CaY2SbN in P4/mmm by HISS+SOC -> theoretical electronic band gap 0.00 eV
Cs2Ag2Si3C in Pmm2 by r²SCAN (remark: doubtful) -> hole conductivity effective mass (directional harmonic mean) 1.311 m₀
Mg4GeSe5 in I4/m, #87, +1.5% biaxial strain in the (001) plane by LDA -> atomic volume 20.5 Å³/atom
In2S in Cmcm, -4.5% biaxial strain in the (001) plane by HSE06 -> atomic volume 22.9 Å³/atom